Calculated properties

## ZnS (P63/mmc, hexagonal)
DFT-PBEsol results
energy relative to wurtzite: 291.7 meV/atom